Simulation summary

compound & space group & functional & alloy formation enthalpy from the Pnma parent compounds BaSn2 and SrSn2 [meV/atom] \\
\hline
ordered Ba0.75Sr0.25Sn2 & Pmn21 & HSE06 & -5.740 \\
Ba3Sr5Sn16 & Pm & HSE03 & 21.78 \\
ordered Ba0.125Sr0.875Sn2 & Pm & HSE03 & 8.339 \\